DFT results

We ran DFT (LDA) on gamma-Ge3N4 and found that its effective mass of electrons is 0.39 m_0. We ran DFT-PBEsol on Cu2 Li2 S4 Sn1 [I-42m] and found that its effective mass of electrons is 0.11 m_0. When rutile GeO2 (-1% isotropic strain within the (001) plane) is calculated with PBE+D3(BJ)-ATM, the effective mass of electrons is 0.22 m_0. When Ge1 Mg2 O6 Si1 [R3] is calculated with DFT (r2SCAN), the effective mass of electrons is 0.43 m_0. When Si3As3N [P63/m] (+1.5% biaxial strain in the (0001) plane) is calculated with DFT-PBEsol (remark: doubtful: the gap is so narrow that the bands may be inverted), the effective mass of electrons is 0.36 m_0. When O6 Pb2 Sn1 Ti1 [Pmm2] (+1.12% shear deformation between [100] and [001]) is calculated with DFT-PBEsol, the effective mass of electrons is 0.65 m_0. When Fe1 K1 Se2 [C2/c] (-1.5% isotropic strain within the (001) plane) is calculated with DFT (LDA), the effective mass of electrons is 1.99 m_0. When I2 Mn1 [C2/m] (-1.6% strain applied along the [010] axis) is calculated with DFT (LDA) (remark: doubtful), the effective mass of electrons is 1.08 m_0.